GIPAW in r2SCAN-L, on the structure from r2SCAN predicts that brownmillerite Al2Ca2O5 (element: Al) has an Al-27 NMR chemical shift averaged over sites of 43 ppm and a largest ²⁷Al shielding span of 61 ppm.